Computed values

Crystal  System  Method  Remark  ¹⁷O quadrupole coupling C_Q (eQV_zz/h) [MHz]
InGaZnO₄ (amorphous, low density, 5.24 g/cm³)  O atom (bonded to 1 In, 1 Ga and 1 Zn; 2.96 Å from the defect) at an O vacancy (charge +2; the missing O was bonded to 3 In and 1 Zn; nearest metals In at 2.4 Å, In at 2.6 Å, Zn at 2.8 Å, In at 3.2 Å and Zn at 3.3 Å)  HSE06 on r2SCAN geometries  such values missed their lab check; a learned potential made the glass; includes a lasting rearrangement of the glass  5.18